Calculated properties

cubic AlRu (space group Pm-3m), Hf diffusion via vacancies, starting from Hf on Ru's site and a vacancy of Ru, whose lowest pair has Hf moved to Al's site; r²SCAN; Bader charge of Hf in the lowest-energy configuration 1.49 e; magnetic moment of the hafnium atom in the minimum-energy configuration 0 μB; relaxation volume in the lowest-energy state 8.9 Å^3; nearest hafnium-ruthenium separation in the lowest-energy state 2.59 angstrom; nearest hafnium-aluminum separation in the lowest-energy state 2.84 angstrom
bare α-quartz SiO2(0001), closed by siloxane bridges, Hf atom (in Cl3Hf; bonded to 3 Cl, and to 3 O of the surface) of the adsorbed product of the step HfCl4 → HfCl3* + Cl*, coverage 0.70 per nm²; r2SCAN on r2SCAN+rVV10 geometries (remark: the product may have lower forms); atoms-in-molecules (AIM) charge on Hf in the ground state 2.45 e; net Bader charge of the core-ionized hafnium atom, core-hole charge included 2.50 e; screening electrons gained by the adsorbate with the core hole (Bader count, which overstates charge transfer) 0.27
bare monoclinic HfO2(001), surface Hf atom (bonded to 6 O, and to O of the adsorbate; 1.0 Å below the adsorbate-free surface's top heavy atom) beside reacted Si(OEt)4 (split into C6H15O3Si (on Hf and O) and C2H5O (on Hf)), coverage 0.95 per nm²; r2SCAN on r2SCAN+rVV10 geometries (remark: the surface is metastable, as it has a lower form; other products may be lower); atoms-in-molecules (AIM) charge on Hf in the ground state 2.62 e; net Bader charge of the core-ionized hafnium atom, core-hole charge included 2.76 e
cubic CoSi2 (space group Fm-3m), Hf diffusion via vacancies, starting from Hf on Co's site and a vacancy of Co, whose lowest pair has Hf moved to Si's site; r²SCAN (remark: a structure wasn't relaxed in its final electronic state); net Bader charge of the Hf atom in the transition state 1.39 e; μ(Hf) at the transition state 0.01 μB; defect relaxation volume in the saddle-point configuration 20.4 Å^3; nearest hafnium-silicon distance at the transition state 2.48 angstrom; nearest hafnium-cobalt distance at the transition state 2.59 angstrom
wurtzite AlN (space group P63mc), substitutional Hf on the Al site complexed with substitutional Li on the Al site, charge -1, atom: Hf with 5 N at 1.96 to 2.76 Å, part of the defect; r²SCAN; QTAIM atomic charge of Hf in the ground state 2.23 e
hafnon (HfO4Si), substitutional P on the Si site complexed with an O vacancy, charge -3; r²SCAN; Hf Bader charge (one atom, 3.9 Å from the defect center) 2.67 e; Hf Bader charge (one atom, 4.0 Å from the defect center) 2.66 e; O Bader charge (one atom, 4.8 Å from the defect center) -1.50 e
C-type O3Y2, substitutional Hf on the Y site complexed with substitutional Si on the Y site, charge -2, on the Y site with 6 O at 2.25 to 2.33 Å and the Y site with 6 O at 2.28 Å, atom: Hf with 6 O at 1.95 to 2.23 Å, part of the defect; r²SCAN; QTAIM atomic charge of Hf in the ground state 2.58 e
amorphous HfO2 MIM capacitor with Pt(111) electrodes, Hf atom (bonded to 5 O at 2.03 to 2.12 Å and 2 Pt at 2.95 to 3.15 Å; 4.2 Å from the defect's centre; 2.7 Å into the amorphous HfO2 from the electrode's outer plane) at H on O's site (1.9 Å into the amorphous HfO2 from the electrode's outer plane) in a stack; r²SCAN (remark: one small model of the interface; the stack has a lower, rebuilt form; includes a wider rearrangement of the stack; atoms move off their sites); hafnium net charge from Bader partitioning of the ground-state density 2.55 e; electron gain Δn at the core-hole site (bands within ~1 eV of E_F) 0.12
one Hf atom on a substrate-free GaSe single layer with an isolated Se vacancy in the uppermost Se plane, where it lands from above; r2SCAN+rVV10; atoms-in-molecules (AIM) charge on Hf 1.33 e; Hirshfeld spin population of Hf, N↑ − N↓ 0.00 μB; net spin moment 0.0 μB; minimum Hf–Ga distance 2.60 angstrom; minimum Hf–Se distance 2.75 angstrom